Calculated properties

- Sr5Sn2P6 (space group Pbam, orthorhombic), at T = 300 K: r²SCAN+rVV10 median free path of the heat carriers 35 nm, median group velocity of heat-carrying phonons 2.4 km/s, thermal-conductivity-weighted median phonon lifetime 13 ps